Calculations on Mg on Si's site at the Si core of the 30° Shockley partial in SiC (space group F-43m) (Burgers vector 1/6⟨112⟩, line along ⟨110⟩, glide plane (111), core structure: glide set, with its core atoms paired along the line, one defect per 12.3 Å of line) with HSE06 on r2SCAN geometries (remark: the same calculation in r2SCAN missed its lab check in Si) yield a defect–dislocation binding energy at midgap E<sub>F</sub>, q = 0 at the core and q = -1 in the bulk, positive for attraction of 2.63 eV, a defect–dislocation interaction energy at defect charge q = 0, with attraction counted as positive of 2.94 eV and a defect–dislocation interaction energy at defect charge q = -2, with attraction counted as positive of 0.96 eV.
With r²SCAN, we obtain for Si-site Ni at a full 60° dislocation in elemental silicon (Si) (space group No. 227) (Burgers vector 1/2⟨110⟩, line along ⟨110⟩, glide plane (111), core structure: glide set, with a 5/7 ring and its core atoms paired along the line, one defect per 15.4 Å of line) (remark: this method missed its lab check; the clean dislocation would itself be charged) a defect–dislocation binding energy at midgap E<sub>F</sub>, q = 0 at the core and q = -1 in the bulk, positive for attraction of 1.97 eV.
Calculations on P on As's site at the Ga core of the 30° Shockley partial in GaAs (space group F-43m) (Burgers vector 1/6⟨112⟩, line along ⟨110⟩, glide plane (111), core structure: glide set, with its core atoms paired along the line, one defect per 16.0 Å of line) with HSE06 on r2SCAN geometries (remark: the same calculation in r2SCAN missed its lab check in Si) yield a defect–dislocation interaction energy at defect charge q = 0, with attraction counted as positive of 0.08 eV.